- diamond cubic Si (Fd-3m), Al on Si's site next to interstitial Fe, charge 0, spin 3/2, about Cs symmetry, nucleus: Si with 4 Si at 2.32 to 2.39 Å and 1 Fe at 2.50 Å, 2.5 Å from the atom with the most spin: PBEsol on HSE06 geometries (remark: the isotropic part lacks core polarization) isotropic hyperfine constant a(²⁹Si) 2.73 MHz, axial component b of the ²⁹Si hyperfine tensor (A∥ = a + 2b) 0.84 MHz